| formula | space group | theory | remark | result |
|---|---|---|---|---|
| tetragonal Hf₂Pd₉V | #123 | r2SCAN | - | d ln M/d ln V 0.99; inverse volume compressibility 188 GPa |
| monoclinic Fe₃GeNi₆ | #11 | r2SCAN | - | (ρλ)_max (worst transport axis) 20.2 ×10⁻¹⁶ Ω m²; transport spin polarization 76 % |
| V2CoNi9 | P4/mmm | r2SCAN | - | total magnetic moment per atom 0.00 μB per atom |
| orthorhombic C₇H₃NO₄Zn | #33 | r²SCAN+rVV10 | - | EFG tensor eigenvalue V_zz for Zn -2.21 ×10²¹ V/m²; Zn quadrupolar asymmetry parameter η_Q 0.53; abs(C_Q) for Zn 6.51 MHz; maximum zinc nuclear quadrupole resonance (NQR) frequency 1.86 MHz; EFG tensor eigenvalue V_zz for N -6.42 ×10²¹ V/m²; N quadrupolar asymmetry parameter η_Q 0.11 |
| monoclinic Ag₄Mg₃Sn₂ | #12 | r2SCAN | - | nearest-neighbour spacing d(Ag–Ag) 2.68 Å; shortest Mg–Ag bond length 2.70 Å; shortest Ag–Sn bond length 2.77 Å |
| triclinic C₁₀H₁₂I₂N₂ | #2 | r²SCAN+rVV10 | - | ΔE_f -0.12 eV atom⁻¹ |
| triclinic Br₅CSm₃ | #2 | r²SCAN+rVV10 | - | electron effective mass for density of states calculations 3.2 mₑ; N_C (300 K) 1.4e+20 cm⁻³; energy offset of the second conduction band from the first 0.55 eV; m_h* 0.98 mₑ; density-of-states mass m_d* for holes 1.7 mₑ; effective density of states at the valence band edge at 300 K 5.3e+19 cm⁻³ |
| tetragonal Ga₂Pt₂Y | #139 | r2SCAN | - | n(Y 4d) per atom summed over filled states 1.8; occupied Y 4d band center relative to the Fermi level -2.89 eV; n(Pt 5d) per atom summed over filled states 9.0; occupied Pt 5d band center relative to the Fermi level -3.82 eV; n(Ga 4s) per atom summed over filled states 1.1; occupied Ga 4s band center relative to the Fermi level -7.21 eV |
| BaLa2Ag3 | P4/mmm | r2SCAN | - | average volume per atom 29.7 Å^3/atom |
| trigonal As₂BaLiRh₂ | #164 | r2SCAN | - | reflectivity at 450 nm 36 %; reflectivity at 550 nm 49 %; reflectivity at 633 nm 46 %; reflectivity at 650 nm 45 % |
| cubic Ba₃CaPd | #221 | r2SCAN | - | Re ε_r at 633 nm wavelength -6.7; optical dielectric constant (imaginary part, 633 nm) 6.9 |
| Ag3Sn | Fm-3m | r2SCAN | - | reflectivity at 450 nm 65 %; reflectivity at 550 nm 65 %; reflectivity at 633 nm 63 %; reflectivity at 650 nm 63 % |
| YCuHfS4 | Imma | r2SCAN | - | electron effective mass along a 0.26 mₑ; electron mass parallel to the b-axis 0.27 mₑ; effective mass of electrons along the crystallographic c axis 0.28 mₑ |
| Cs2Sr2IrO6 | C2/m | r2SCAN | - | shortest Ir–O bond length 1.96 Å; shortest Sr–O bond length 2.49 Å; shortest Cs–O bond length 2.95 Å |
| cubic AlCoIrSc | #216 | r2SCAN | - | Bader volume averaged over Sc sites 9.1 Å^3; Bader volume averaged over Co sites 15.2 Å^3; Bader volume averaged over Ir sites 26.4 Å^3; Bader volume averaged over Al sites 6.5 Å^3 |
| GaAl4 | R-3m | r2SCAN | metallic, and in good metals electrons carry most of the heat | B/G 3.24; longitudinal sound velocity v_L 5.72 km/s; S-wave velocity V_S 2.68 km/s; average speed of sound 3.01 km/s; Debye temp. 355 K; κ_L,min 0.96 W/m-K |
| rhombohedral Cl₆IrTl | #166 | r²SCAN shifted to the HSE06 gap + SOC | - | computed excess of the optical onset over the energy gap 0.05 eV; threshold energy for direct absorption of 10 per micrometer 1.89 eV; direct absorption coefficient at 589 nm 15 per μm; maximum theoretical PV efficiency for a 0.5-micrometer-thick absorber (direct absorption only) 24.7 % |
| orthorhombic GeIr₂Y₆ | #71 | r2SCAN | - | Bader volume averaged over Y sites 20.7 Å^3; Bader volume averaged over Ir sites 33.1 Å^3; Bader volume averaged over Ge sites 39.8 Å^3 |
| trigonal Cl₆CrTlV | #163 | r²SCAN+U+rVV10 | - | modulus of the Cr atomic spin moment with SO coupling 2.82 Bohr magnetons; modulus of the V atomic spin moment with SO coupling 2.45 Bohr magnetons; total spin moment M_spin with spin–orbit coupling (SOC) 6.00 μB per formula unit |
| La2Ir2Al3 | C2/m | r2SCAN | - | abs. cross section per particle volume (small sphere in water, 400–700 nm) 17 μm²/μm³; abs. cross section per particle volume (small sphere in water, 700–1350 nm) 6.1 μm²/μm³ |
| rhombohedral HfK₄Pu₃Te₈ | #166 | r²SCAN+rVV10 | - | n(K 3p) per atom summed over filled states 6.0; occupied K 3p band center relative to the Fermi level -15.08 eV; n(Pu 6d) per atom summed over filled states 2.0; n(Pu 5f) per atom summed over filled states 5.5; occupied Pu 5f band center relative to the Fermi level -1.00 eV; n(Hf 5d) per atom summed over filled states 2.6 |
| trigonal F₆K₂Tc | #164 | r2SCAN | - | mean Bader effective charge Q_B of K 0.92 e; mean Bader effective charge Q_B of Tc 2.39 e; mean Bader effective charge Q_B of F -0.70 e |
| tetragonal Br₄FNp | #87 | r²SCAN+rVV10 | - | n(Np 6d) per atom summed over filled states 1.7; neptunium 6d band centre (filled states only, valence band top at zero) -2.62 eV; n(Np 5f) per atom summed over filled states 3.8; neptunium 5f band centre (filled states only, valence band top at zero) -0.91 eV; n(Br 4p) per atom summed over filled states 5.1; bromine 4p band centre (filled states only, valence band top at zero) -1.43 eV |
| LaNiAuAl5 | Imm2 | r2SCAN | - | modulus of elasticity in shear 61.7 GPa; tensile modulus 154 GPa; Poisson coefficient 0.25; ρ_calc 6.05 g/cm3; inverse volume compressibility 102 GPa; universal anisotropy index A^U 0.12 |